According to r2SCAN ΔSCF on r2SCAN+rVV10 geometries, a Co atom (in C11H10Co2O5; bonded to 5 C, and to 2 Co of the surface) of the adsorbed product of the step CCTBA → CO* + C11H10Co2O5* (CCTBA dissociates at its Co-C bond) on pristine cobalt (0001) substrate (areal coverage of 1.19 per square nanometer) (remark: its lab check passed, but had no case like this; its calibration, in a metal, may not carry over; the product may have lower forms; less sure for a transition metal in a compound) has a Co 2p3/2 binding energy (referenced to the Fermi level, calibrated to one measured line) of 779.08 eV.